| Compound | Symmetry | Method | Remark | Theoretical energy gap [eV] |
|---|---|---|---|---|
| cubic Sr2RuAlO6 | Fm-3m | HSE06 | not the ground state | 1.83 |
| cubic CdSn | Pm-3m | r2SCAN | - | 0.00 |